Calculated properties

ordered Sn0.5Ge0.5Se (Pmc21, No. 26), sheet, 1 layer by DFT (LDA) => energy of cleavage 0.47 J/m^2
Sc2SeTe2 (R3m, No. 160), sheet, 3 layers by PBE+D3(BJ) => energy of cleavage 0.42 J/m^2